DFT results

triclinic RbVOBr$_{3}$Cl (P1)
functional: r²SCAN
remark: doubtful: it includes the strain energy of another functional's geometry
E$_{form}$: -1.7 eV atom⁻¹

cubic Ta$_{4}$C$_{3}$O (Pm$\bar{3}$m)
functional: SevenNet-0 (machine-learned potential)
E$_{form}$: -0.8 eV atom⁻¹

monoclinic Ba$_{3}$Sr$_{3}$As$_{2}$PBr$_{3}$ (Cm)
functional: PET-MAD-S 1.6 (machine-learned potential)
E$_{form}$: -1.9 eV atom⁻¹

NaAgIn2S4 (I-4)
functional: LDA
E$_{form}$: -0.7 eV atom⁻¹